DFT-r2SCAN gives a half-Heusler RhTiSb(100) slab (space group F-43m, #216) (outermost layer half a layer of Rh, subsurface TiSb) a surface energy γ of 1.81 J/m².

DFT-r2SCAN gives a MnP-type MoAs(101) slab (outermost layer As, subsurface As and Mo) a surface energy γ of 1.13 J/m².

r2SCAN+rVV10 gives a Cu2CsBr3(131) slab (space group Cmcm, #63) (outermost layer Cu, subsurface Br) a surface energy γ of 0.22 J/m².

DFT-r2SCAN predicts that a NaCl-type PaN(100) slab (outermost layer PaN, subsurface PaN) has a surface energy γ of 1.90 J/m².

DFT-r2SCAN predicts that a Cu4Y3Ge4(100) slab (space group Immm, #71) (outermost layer Cu4Y3Ge4, subsurface Cu4Y3Ge4) has a surface energy γ of 1.68 J/m².

r2SCAN+rVV10 predicts that a C14H14MnN2O5S2(001) slab (space group C2/c, #15) (outermost layer H (out of CHS), subsurface half a layer of H, CS (out of CHS), H, C, 2 C, O, CH, C, HO, C, N, H, H, MnO, H, H, N, C, HO, C, CH, O, 2 C, C, H and CHS) has a surface energy γ of 0.17 J/m².

r2SCAN+rVV10 gives an AlBi2Se2BrCl4(001) slab (space group P-1, #2) (outermost layer half a layer of Cl, subsurface Al, 2 Cl, half a layer of Cl and Se) a surface energy γ of 0.24 J/m².

DFT-r2SCAN gives a V2Sr2BaO8(01-15) slab (space group R-3m, #166) (outermost layer 3 O, subsurface O) a surface energy γ of 0.67 J/m².

DFT-r2SCAN predicts that a RuZrCaO6(10-12) slab (space group P-31c, #163) (outermost layer O, subsurface O and O) has a surface energy γ of 0.68 J/m².

DFT-r2SCAN predicts that a RhNb(001) slab (space group Pmma, #51) (outermost layer Rh, subsurface Nb) has a surface energy γ of 2.05 J/m².

r2SCAN+rVV10 gives a Co(C4H6N8)(N3)2(01-1) slab (space group P-1, #2) (outermost layer HN3, subsurface CHN3) a surface energy γ of 0.19 J/m².

DFT-r2SCAN predicts that the (001) surface of ScNi2P2 (space group I4/mmm) (ending in half a plane of Sc over P) has a surface energy γ of 1.34 J/m².

DFT-r2SCAN gives the (100) surface of LiMgAuSn (space group F-43m) (ending in half a plane of MgSn over LiAu) a surface energy γ of 0.58 J/m².

DFT-r2SCAN gives the (001) surface of AgTaF6 (space group P42/mcm) (ending in half a plane of Ag over 2 F) a surface energy γ of 0.20 J/m².

DFT-r2SCAN gives the (10-11) surface of FeCo3Ga2 (space group P-3m1) (ending in half a plane of Ga over 3 Co) a surface energy γ of 2.40 J/m².

DFT-r2SCAN predicts that an IrInSr2O6(010) slab (space group P2_1/c, #14) (outermost layer O, subsurface O and SrO) has a surface energy γ of 1.37 J/m².